Computed values

We ran the study of a defect (r2SCAN+rVV10, against HSE06's band edges) on the V_C defect in T2-MgAl2C2 and found that its mid-gap defect formation energy in the most favourable chemical-potential limit is 2.31 eV.
When the H_i defect in CaAg2SiSe4 in #23 is calculated with the study of a defect (r2SCAN+rVV10, against HSE06's band edges), the mid-gap defect formation energy in the most favourable chemical-potential limit is 0.71 eV.